Simulation summary

At the r2SCAN ΔSCF on r2SCAN+rVV10 geometries level, a surface Cu atom (bonded to 9 Cu, and to C of the adsorbate; level with the adsorbate-free surface's top heavy atom; one of 2 alike) beside intact adsorbed 3-hexyne on adsorbate-free Cu (111) facet (coverage 0.67 per nm²) (remark: its lab check passed, but had no case like this) shows a binding energy of the Cu 2p3/2 photoemission line (zero at the Fermi level, calibrated using one measured line) of 932.71 eV, a ΔBE(Cu 2p3/2) vs. the substrate peak of -0.09 eV, a Cu 2p3/2 XPS shift due to initial-state effects, measured from the substrate's own peak of 0.00 eV and a relaxation contribution to the Cu 2p3/2 chemical shift with respect to the substrate peak of -0.09 eV.